an O vacancy holding one H in amorphous In-Mg oxide (In:Mg = 5:1), mean over sites / HSE06 (relaxed in HSE06) (remark: a learned potential made the glass; not checked against measurements; only 6 of 12 sites gave a value; leaves out levels buried in the valence band, so may be too shallow; some of its traps are shallow in r2SCAN, and may ionise in a larger cell) / occupied defect-state KS energy minus CBM energy, charge -1 -0.70 eV
oxygen vacancy (V_O) in amorphous indium lanthanum oxide with In:La = 5:1, mean over sites / HSE06 (relaxed in HSE06) (remark: a learned potential made the glass; probably too shallow; leaves out levels buried in the valence band, so may be too shallow; some of its traps are shallow in r2SCAN, and may ionise in a larger cell) / occupied defect-state KS energy minus CBM energy, charge 0 -1.13 eV
an O vacancy in amorphous In-W oxide (In:W = 5:1), mean over 7 sites with 4 In around the O site / DFT-HSE06 (remark: a learned potential made the glass; probably too shallow; leaves out levels buried in the valence band) / occupied defect-state KS energy minus CBM energy, charge 0 -1.66 eV
an O vacancy holding one H in amorphous In-Hf-Zn oxide (In:Hf:Zn = 3:1:2), mean over sites / HSE06 (relaxed in HSE06) (remark: a learned potential made the glass; not checked against measurements; leaves out levels buried in the valence band, so may be too shallow; some of its traps are shallow in r2SCAN, and may ionise in a larger cell) / occupied defect-state KS energy minus CBM energy, charge -1 -1.27 eV